wurtz-kesterite Ag2ZnSiS4(010) covered by fluorite-type NiSi2(111)
functional: r2SCAN+rVV10 with HSE06 band edges
remark: this method failed a lab check: a barrier's change between two metals on one substrate
n-type SBH: 0.867 eV
p-type SBH: 2.11 eV

orthorhombic Ag2BaSnSe4(100) with a trigonal BaMg2P2(0001) overlayer
functional: r2SCAN+rVV10
work of separation: 0.483 J m-2
shortest film–substrate distance: 2.49 Å
interface dipole potential step ΔV: -0.964 eV

InGaSb (12.5% In)/InGaSb (31.25% In) heterostructure grown on Al0.125Ga0.875Sb(001)
functional: HSE06+SOC
CBO (In0.3125Ga0.6875Sb − In0.125Ga0.875Sb): -0.0266 eV
VBO (In0.125Ga0.875Sb − In0.3125Ga0.6875Sb): -0.0732 eV
computed E_g(In0.125Ga0.875Sb): 0.448 eV
computed E_g(In0.3125Ga0.6875Sb): 0.348 eV

CaLaGa3 (Cmcm, No. 63)
functional: the RPA on formation and cohesion (on r2SCAN's orbitals)
RPA formation energy: -0.65 eV atom⁻¹

a-Al0.7Si0.3O1.65 gate dielectric on GaN
functional: r2SCAN with hybrid band edges
remark: a learned potential made the glass
valence-edge offset (barrier for holes from GaN into Al0.7Si0.3O1.65): 1.39 eV

trigonal SrMg2N2(0001) with a rhombohedral MgPSe3(0001) overlayer
functional: r2SCAN+rVV10
work of separation: 0.465 J m-2
shortest film–substrate distance: 2.86 Å
interface dipole potential step ΔV: 0.375 eV

rhombohedral NiBr2(0001) with a cubic RhSi(111) overlayer
functional: r2SCAN+rVV10
remark: this method failed a lab check: work of separation
work of separation: 1.06 J m-2

PtGe2/CdSe(10-10) stack
functional: r2SCAN with HSE06 band edges
remark: this method failed a lab check: a barrier's change between two contacts on one III–V crystal; this method failed a lab check: a barrier's change between two nitrides or other such compounds on Si or Ge
n-type SBH: 0.0357 eV
p-type SBH: 1.38 eV